Calculated properties

hexagonal BaPd$_{3}$Au$_{2}$ (P6/mmm) | HSE | calculated energy gap: 0.0 eV
hexagonal Ti$_{2}$RhPtGa$_{2}$ (P-6m2), +2.4% biaxial strain in the (0001) plane | HSE | calculated energy gap: 0.0 eV
orthorhombic CdZn$_{2}$Se$_{3}$ (Imm2) | HISS | calculated energy gap: 2.4 eV
monoclinic Ge$_{8}$SnSi (Cm) | HISS | calculated energy gap: 0.8 eV
trigonal Cd$_{6}$S$_{3}$Se$_{2}$Te (P31m) | HSE | calculated energy gap: 1.5 eV
InGa2SbAs4 (Pmm2), on the lattice of InGa2AlAs4 | HSE | calculated energy gap: 0.0 eV
tetragonal CaVO$_{2}$H (P4/mmm) | AM05 (remark: not the ground state; doubtful) | calculated energy gap: 0.0 eV
cubic Ag1 Li1 Zn2 (Fm$\bar{3}$m, #225) | N12 | calculated energy gap: 0.0 eV